DFT results

an unsupported (110) slab of rutile TiO2 (space group P42/mnm) containing 6 cation layers (unpassivated slab, 2×1 in-plane supercell, 1 Ce in place of Ti per 38 Å², dopants in the second cation plane) was studied in r²SCAN on r²SCAN+rVV10 geometries (remark: the same calculation in r2SCAN+rVV10 missed its lab check), where its segregation energy of Ce from the film's middle, negative if favorable equals -0.085 eV per Ce. Within r²SCAN+rVV10, an isolated slab with 6 metal-atom layers built from bulk ferroelectric Pca21 Hf0.5Zr0.5O2 in the (001) orientation (polar axis c, Hf and Zr in alternate planes, 1×2 cell, with 2 × (OH⁻ added on the positive face and H⁺ added on the negative face), doped with 1 Ce for Hf per 53 Å² cell, dopants in the outermost cation layer at the polarization's positive face) (remark: this method missed its lab check) is found to have a segregation energy of Ce from the film's middle, negative if favorable of -0.808 eV per Ce. an unsupported (001) nanosheet comprising 6 cationic layers of m-HfO2 (P21/c) (p(2×1), clean surfaces, 1 Ce on Hf sites per 53 Å², dopants in the top cation layer) was studied in one-shot HSE06 on r²SCAN+rVV10 orbitals and geometries (remark: the same calculation in r2SCAN+rVV10 missed its lab check), where its segregation energy of Ce from the film's middle, negative if favorable equals -1.204 eV per Ce. an isolated slab with 6 metal-atom layers built from bulk ferroelectric Pca21 ZrO2 in the (100) orientation (polar axis along c, 1 × 2 lateral supercell, bare slab, 1 Ce_Zr substitutionals per 51 Å² cell, dopants in the second cation layer) was studied in LDA on r²SCAN+rVV10 geometries (remark: the same calculation in r2SCAN+rVV10 missed its lab check; the doped film is only metastable with the dopants in the middle), where its segregation energy of Ce from the film's middle, negative if favorable equals -0.059 eV per Ce.